At the MACE-MPA-0 (machine-learned potential) level, Li2NbBiS6 [R-3] (remark: doubtful: it relaxed to a cell whose proportions differ from the given one's by over 8%) shows a frequency of the lowest Γ-point optical mode (negative values denote imaginary frequencies) of -84.49 1/cm.